Calculated properties

| Compound | Case | Functional | Remark | Wave number within the harmonic approximation [cm^-1] |
|---|---|---|---|---|
| bixbyite In₂O₃ | N_O, charge 0, C1 symmetry, local vibrational mode: the only one, mainly a stretch of In-N | RPBE at r2SCAN's lattice | its lab check passed, but had no case like this; may lie within the host's longitudinal optical band | 642 |